strontium trisulfide (SrS<sub>3</sub>) (Aea2), (010)-oriented surface, film thickness 12.1 Å
functional: HSE
theoretical minimum direct band gap: 2.248 eV

MgYAg<sub>6</sub> (C2/m), substitutional tantalum on the yttrium site, 1-in-4 replacement
functional: r²SCAN
cell length a: 9.384 angstrom
b lattice parameter: 4.164 angstrom
unit-cell edge length c: 8.395 angstrom
average distance from the dopant site to its 12 nearest neighbors: 2.909 angstrom
change in average atomic volume: -2.217 %

Sn2PtSe6 (R-3), sheet, 1 layer
functional: HSEsol
IP: 6.64 eV

SrAsH (P21/m)
functional: HSE
cell length a: 4.375 angstrom
b lattice parameter: 4.787 angstrom
unit-cell edge length c: 6.473 angstrom
calculated density: 4.042 g cm⁻³
avg. NN distance r<sub>NN</sub>: 1.942 angstrom
interaxial angle β in the conventional cell: 97.58 degrees

AgNi<sub>3</sub>In (C2/m)
functional: DFT-LDA
magnetic moment per atom: 0.00 Bohr magnetons per atom

Al<sub>3</sub>In<sub>2</sub>GaSe<sub>6</sub> (Cm)
functional: rev-vdW-DF2
remark: doubtful
CBM effective mass: 0.14 m0

Co<sub>2</sub>NiCu<sub>2</sub>(110) (I4mm), film thickness 3.5 Å
functional: GGA-PBEsol
avg. NN distance r<sub>NN</sub>: 2.339 angstrom
separation of the film's two opposite outermost atomic planes: 1.777 angstrom
smallest interatomic separation: 2.222 angstrom

MgY<sub>4</sub>Rh<sub>5</sub> (P4/mmm)
functional: HSE
DOS near E<sub>F</sub> (about ±0.4 eV): 0.290 states/eV per atom